DFT results

hybrid DFT (HSE06) run on monoclinic HfO2, complex of a zirconium atom occupying a hafnium lattice site and a tungsten atom occupying a hafnium lattice site (ZrHf–WHf), charge +1, spin 1/2, about C1 symmetry, nucleus: Hf with 7 O at 2.03 to 2.24 Å, 3.3 Å from the atom with the most spin (remark: hardly checked against measurements for such a metal; the isotropic part lacks core polarization) finished: isotropic hyperfine coupling constant of ¹⁷⁷Hf = 9.65 MHz, ¹⁷⁷Hf anisotropic hyperfine parameter b (A∥ = a + 2b) = 0.47 MHz
hybrid DFT (HSE06) run on zircon-type HfSiO4, complex of an interstitial hydrogen atom and an yttrium atom occupying a hafnium lattice site (H_i–Y_Hf), charge +1, spin 1/2, about C1 symmetry, nucleus: Hf with 8 O at 2.05 to 2.30 Å, 2.18 Å from the atom with the most spin (remark: the isotropic part lacks core polarization) finished: isotropic hyperfine coupling constant of ¹⁷⁷Hf = -17.3 MHz, ¹⁷⁷Hf anisotropic hyperfine parameter b (A∥ = a + 2b) = -0.72 MHz
DD-PBE0 on HSE06 geometries run on ordered Hf0.5Zr0.5O2 (space group Pc), complex of a titanium atom occupying a hafnium lattice site and a gallium atom occupying a hafnium lattice site (TiHf–GaHf), polar orthorhombic phase, Hf and Zr in alternate (001) planes, charge 0, spin 1/2, about C1 symmetry, nucleus: Hf with 7 O at 2.10 to 2.28 Å, 3.5 Å from the atom with the most spin (remark: hardly checked against measurements for such a metal; a lower, rearranged state exists; the isotropic part lacks core polarization) finished: isotropic hyperfine coupling constant of ¹⁷⁷Hf = -13.5 MHz, ¹⁷⁷Hf anisotropic hyperfine parameter b (A∥ = a + 2b) = 0.38 MHz